LaPtSi [Fdd2] was studied in HSE06, where its density of states within about 0.4 eV of the Fermi energy equals 0.505 states/eV per atom and its Γ-point frequency of the computational cell's topmost phonon branch equals 329.1 cm⁻¹.

PtSiS [Pca2₁] (under an applied pressure of 15 GPa) was studied in evGW0@r²SCAN, where its calculated bandgap energy equals 2.38 eV.

Ga₂ZnIr₃ [P4/mmm] was studied in SCAN, where its calculated bandgap energy equals 0.00 eV.

Within LDA, AuSCl [P-1] is found to have a lowest ω_opt(Γ) (< 0 if imaginary) of 53.95 cm⁻¹.